Calculated properties

crystal; symmetry; case; method; IP [eV]
spinel zinc thiochromite; -; (1 1 0)-oriented surface, top layer half a plane of S, then half a plane of Cr, half a plane of S and ZnCrS₂, from the bulk band edges; DFT (r2SCAN); 6.28
half-Heusler TiCoAs; F-43m; (100) surface, ending in half a plane of Co over TiAs, from the bulk band edges; DFT (r2SCAN); 4.44